DFT results

Within HSE06 on r²SCAN geometries, an O atom (bonded to 3 In and 1 Ga; to 2 In and 1 Ga without the defect; 2.98 Å from the defect) at an O vacancy holding two H (charge 0; as two H on metals; the missing O was bonded to 1 In and 2 Ga; nearest metals Ga at 1.9 Å, Ga at 2.0 Å, In at 2.2 Å, In at 3.2 Å and Ga at 3.2 Å) in amorphous In-Ga oxide (In:Ga = 1:1) (remark: such values missed their lab check; a learned potential made the glass) is found to have a ¹⁷O C_Q of 2.35 MHz.
gaseous GeMeI2 (name: diiodo(methyl)germanium) was studied in binary-encounter-Bethe (BEB) theory on Hartree-Fock orbitals with an ωB97M-V threshold (remark: not checked against measurements), where its maximum total ionisation cross section by electron impact equals 16.8 Å² and its electron energy at the peak of the ionisation cross section equals 56 eV.
Within binary-encounter-Bethe (BEB) theory on Hartree-Fock orbitals with an ωB97M-V threshold, gaseous AlMe(SMe) (name: (methanethiolato)(methyl)aluminium) (remark: not checked against measurements) is found to have a maximum total ionisation cross section by electron impact of 13.3 Å² and an electron energy at the peak of the ionisation cross section of 62 eV.
Within RPBE on r²SCAN geometries, a substitutional Fe impurity at the Al site (Fe_Al) in copper dialuminide (I4/mcm, No. 140) (rich limits set by the pure elements or spontaneous vacancies, ignoring other compounds) (remark: not checked against measurements) is found to have a dissolution energy of Fe from bulk Fe (Cu-rich) of 0.59 eV and a dissolution energy of Fe from bulk Fe (Al-rich) of 0.82 eV.
interstitial F at the coincidence interface of Si-terminated CoSi2(111) with N-terminated wurtzite AlN(000-1) (one solute atom per 1.10 nm², matched at 9:13 surface cells, rotated by 13.9°, AlN strained by 0.7% and 0.7%) was studied in GGA-PBEsol (remark: the same calculation in r2SCAN missed its lab check; an idealized interface, with no sites tried inside the AlN; a lower, rearranged form isn't counted; a lower, rearranged form on a fracture surface isn't counted; the conductor would break within itself first; includes a transfer of charge that parted faces wouldn't have), where its effect of solute on work of separation, per solute atom, Rice-Wang (positive = cohesion-enhancing, negative = embrittling), AlN-side fracture surface carrying the solute equals -0.02 eV.
H₂O₂ adsorbed on Cl-terminated Si(100)-(2×1) with one Cl per dimer atom (coverage 0.85 per nm², reacted: split into OH2 (unbound) and O (on Si), 1 O-O and 1 O-H bonds opened and 1 O-H bond formed) was studied in ωB97M-V//r²SCAN+rVV10 (remark: not checked against measurements; other products may be lower), where its reactive adsorption energy E_ads vs. gas-phase adsorbate (more negative = stronger binding) equals -5.78 eV.
the reaction Ru(C2H5)Cl3* → Ru(C2H4)Cl3* + H* on Al-terminated RuAl(100) was studied in harmonic transition-state theory on optB88-vdW//rev-vdW-DF2 (remark: the same calculation in rev-vdW-DF2 missed its lab check on barriers), where its 200 °C forward rate constant, log10(k/s⁻¹) equals -1.9, its 300 °C forward rate constant, log10(k/s⁻¹) equals 0.6 and its 400 °C forward rate constant, log10(k/s⁻¹) equals 2.5.
Within r²SCAN, V_O near the a-HfO₂/a-Al₂O₃ interface (1.9 Å into the amorphous Al2O3 from interface 1, total charge 0, reaction: the O vacancy + H2 → 2 H on its cations) (remark: one path at one site in one model; not checked against measurements) is found to have a relative energy of the initial state (zero: separated neutral site and H₂ gas molecule) of -0.15 eV, a saddle-point energy relative to the neutral site and H₂ at infinite separation of 0.65 eV and a final-state energy on the reaction path, measured from the unreacted neutral site and isolated H₂ of -1.40 eV.
A C atom (in C8H24N4Ta; bonded to 3 H and N; one of 8 alike) of the adsorbed product of the step N-H* + Ta(NMe2)5 → N-Ta(NMe2)4* + HNMe2 on β-Si3N4(0001) with 6.0 NH2 and 6.0 NH per nm² (coverage 0.67 per nm²) was studied in r²SCAN on r²SCAN+rVV10 geometries (remark: the product may have lower forms), where its ground-state Bader charge of C equals 0.40 e, its C Bader charge (core-hole state, incl. hole charge) equals -0.77 e, its gain in QTAIM electron population of the adsorbate due to the core hole (exaggerates the charge transfer) equals 0.12 and its spread of initial-state C 1s binding-energy shifts over like sites (maximum minus minimum) equals 0.50 eV.
Within r²SCAN, a Ga atom (bonded to 4 O; 3.53 Å from the defect) at an O vacancy holding two H (charge +2; as one H on metal and a hydroxyl; the missing O was bonded to 3 Ga; nearest metals Ga at 1.6 Å, Ga at 2.0 Å, Ga at 2.3 Å, Zn at 3.1 Å and Ga at 3.2 Å) in non-crystalline Ga-Zn oxide of metal composition Ga:Zn = 2:1 (remark: not checked against measurements; a learned potential made the glass; without the cell's charged background, about 0.2 eV higher per unit of positive charge; with the core hole its sign may differ) is found to have a Ga 1s binding energy shift in the initial-state approximation, relative to the Ga mean in the pristine film of 0.18 eV and an initial-state Ga 1s core-level binding energy shift relative to the same atom in the defect-free structure of 0.11 eV.
Within r²SCAN+rVV10, initially bare (1̄11)-oriented monoclinic ZrO₂ with 1.5 × 10¹⁴ S atoms/cm² incorporated in place of O (1.33 nm² cell) (remark: from a provisional projection) is found to have a baseline mean ICOHP per surviving Zr–O back bond, prior to modification, surface Zr that goes on to bond 1 added S of -4.44 eV and a mean ICOHP of the intact Zr–O back bonds after modification, for surface Zr bonded to 1 added S of -4.53 eV.
Within PBEsol on r²SCAN+rVV10 geometries, a perovskite SrTiO₃ supercell of 4 formula units with 1 Sr replaced by Bi and another 1 by Na (lowest arrangement found, stress-free, space group Pm, pseudocubic axes a ≤ b ≤ c) (remark: not checked against measurements) is found to have a mean Born effective charge Z*aa of O of -3.03 e, an average Born effective charge of O along the b axis of -3.06 e and a mean cc component of the Born effective charge tensor of O of -2.77 e.